Calculated properties

Q: What does r2SCAN meta-GGA give for N on Si's site in diamond cubic Si [Fd-3m] (charge -1, N relaxed off the site)?
A: The distance from N to Si (the 3 nearest Si among the neighbors of N and of its starting site) is 1.82 Å, the stretching force constant between N and Si (the 3 nearest Si among the neighbors of N and of its starting site) is 9.5 eV/Å², the distance from N to Si (the 4th nearest Si among the neighbors of N and of its starting site) is 3.10 Å and the stretching force constant between N and Si (the 4th nearest Si among the neighbors of N and of its starting site) is 1.4 eV/Å².

Q: What does DFT (PBEsol) give for nitrogen substituting for germanium in zinc-blende GeSi [F-43m] (ordered approximant, uncharged defect, nitrogen relaxed out of the substitutional site, unpaired electrons: 1) (remark: from a small supercell, whose images affect the defect strongly)?
A: The distance from N to Si (the 3 nearest Si among the neighbors of N and of its starting site) is 1.85 Å, the stretching force constant between N and Si (the 3 nearest Si among the neighbors of N and of its starting site) is 7.9 eV/Å², the distance from N to Si (the 4th nearest Si among the neighbors of N and of its starting site) is 3.11 Å and the stretching force constant between N and Si (the 4th nearest Si among the neighbors of N and of its starting site) is -0.2 eV/Å².